Simulation summary

formula, symmetry, system, method, remark, result, observed
monoclinic Cd2MgS5Zn2, Cm, -, GGA-PBEsol, -, unit cell dimension a 6.841 Å; cell parameter along the b axis 3.950 Å; cell length c 16.47 Å, -
monoclinic MgO2Sn, P21/m, -, SevenNet-l3i5 (machine-learned potential), doubtful: it relaxed to a cell whose proportions differ from the given one's by over 8%, atomic volume 18.5 Å^3/atom, -
BAlN2, Pmn21, "(100) surface, 9.9 Å film", PET-MAD-S 1.6 (machine-learned potential), -, γ_surf 0.87 J/m2, -
FeB-type HfSi, Pnma, "(100) surface, 3.4 Å film", r²SCAN, -, work function 3.02 eV, -
rhombohedral Al2PSb, R3m, -, GGA-PBEsol, -, calculated bandgap energy 0.39 eV, -
orthorhombic Br8CdLi5Na, Immm, -, SevenNet-l3i5+D3(BJ) (machine-learned potential), -, bulk modulus K 28 GPa, -
GeSiO3, -, sheet, GGA-PBEsol, -, ⟨dNN⟩ 1.825 Å; vertical height h between the lowest and highest atoms 4.047 Å; unit cell dimension a 4.659 Å; mean nearest-neighbour (NN) distance of silicon for a coordination number of 6 1.787 Å, -
trigonal Mo2S3Te, P3m1, "neutral Mo-on-Te antisite (MoTe), 24-atom cell", r²SCAN+rVV10, -, average outward relaxation of the first-neighbor shell around the defect -0.047 Å; maximum change in position of a host atom 0.062 Å, -
hexagonal MoS4Ta, P-6m2, "neutral S-on-Mo antisite (SMo), 24-atom cell, from the pure elements", PET-OMat-S (machine-learned potential), doubtful: it includes the strain energy of another functional's geometry, formation energy E_f 5.77 eV, -
trigonal CdMgTe2(11-20), P3m1, 7.0 Å film, HSE06@PBE, -, conduction band minimum below the vacuum level 3.29 eV, -
monoclinic HfO2(001), P21/c, 5.2 Å film, GGA-PBE, -, conduction band minimum below the vacuum level 2.78 eV, HfO2 (phase not stated): electron affinity = 2.5 eV
Ga2AlP3, -, "(010) film, about 12 Å thick ({110} on the underlying cubic axes), with Sb for the outermost P", r²SCAN, -, conduction band minimum below the vacuum level 4.13 eV, -
TiAgAl2, P4/mmm, -, GGA-PBEsol, -, atomic volume 15.8 Å^3/atom, -
α-Ga2O3, R-3c, -, HSE06@PBE, -, calculated bandgap energy 4.00 eV, "band gap = 5.1 eV (α, corundum)"
rhombohedral Al2InN4Sc, R3m, "neutral In-on-Sc antisite (InSc), 32-atom cell, from the pure elements", MS2, doubtful: it includes the strain energy of another functional's geometry, formation energy E_f 4.59 eV, -
orthorhombic BaBr6Th, Pmma, "substitutional Y on the Th site (YTh), 1 in 4", r²SCAN+D3(BJ), -, calculated largest gap near EF 2.910 eV; calculated HOMO-LUMO gap 0.000 eV, -
Ga4PAs2Sb, Cm, -, GGA-PBE, -, unit cell dimension a 13.59 Å; cell parameter along the b axis 4.105 Å; cell length c 7.117 Å; mass per unit volume 4.941 g/cm3; ⟨dNN⟩ 2.463 Å; angle β between the conventional lattice vectors a and c 100.1 °, -
tetragonal Ge3O8Si, P-4m2, -, rigid-ion Morse (force field), doubtful: the cell and its end members may not have kept one structure, mixing energy relative to SiO2 and GeO2 in the Fd-3m structure 7.212 meV per atom, -
NiCu2, Immm, "(100) surface, 6.2 Å film", LDA, doubtful: it includes the strain energy of another functional's geometry, γ_surf 2.37 J/m2, -
hexagonal MoNbS2Se2, P-6m2, "neutral Mo monovacancy (VMo), 24-atom cell", GFN1-xTB (tight binding), doubtful: it relaxed to a cell whose proportions differ from the given one's by over 8%, density of electronic states g(E) within roughly 0.4 eV on either side of the Fermi level 0.829 states/eV per atom, -
trigonal Ge3Si, P3m1, "substitutional Bi on the Si site (BiSi) (site 2 of 2), under -0.75% of biaxial strain in the (0001) plane, 12.5% Bi", LDA, -, unit cell dimension a 3.892 Å; cell length c 13.08 Å; average nearest-neighbor distance at the 4-coordinate dopant site 2.653 Å; atomic volume change ΔΩ/Ω0 1.358 %, -
W3Mo2, -, "(100) film, about 13 Å thick ({211} on the underlying cubic axes)", r²SCAN+rVV10, -, density of electronic states g(E) within roughly 0.2 eV on either side of the Fermi level 0.705 states/eV per atom, -
orthorhombic BaO6SrTiV, Pmmm, -, GGA-PBE, doubtful: the smearing may have much effect on the result, highest spin moment of any atom 0.845 Bohr magnetons, -
HfSeTe, -, ultrathin sheet, HSE, -, calculated HOMO-LUMO gap 0.165 eV, -